When Vac_Te× (next to 2 Hg and 2 Zn) in Mg2HgZn2Te5 (Imm2) (30-atom cell, from the pure elements) is calculated with LDA (remark: doubtful: it includes the strain energy of another functional's geometry), the formation energy E_f is 2.21 eV.
We ran r2SCAN+D3(BJ) on Cu_Nb× (14-fold site) in Nb3Ru4Cu (I4/mmm) (32-atom cell, from the pure elements) and found that its formation energy E_f is 1.26 eV.
We ran LDA on Sb_Y× in Y2Sc2CSb2 (I4/mmm) (35-atom cell, from the pure elements) (remark: doubtful: it includes the strain energy of another functional's geometry) and found that its formation energy E_f is 3.00 eV.
When a sheet of TeS2 (C2) (2 layers) is calculated with rev-vdW-DF2, the harmonic mean of the directional hole effective masses is 0.543 mₑ.
We ran HSE06+D3(BJ) on Te_Se (site 2 of 5) in TaSn4Se10 (P-3m1) (1 in 30) and found that its substitution energy E_sub is 0.66 eV.
When a (001) film of TiTa2W8 (about 14 Å thick (on the ordered crystal's own axes), with Nb for the outermost W) is calculated with WC, the work function is 3.22 eV.
When Mg3Y2Cu2 (Cmmm) is calculated with PBEsol, the cell volume per atom is 21.7 Å3/atom.
When the (100) surface of TiNb4 (C2/m) (13.4 Å film) is calculated with PBEsol, the work function is 3.79 eV.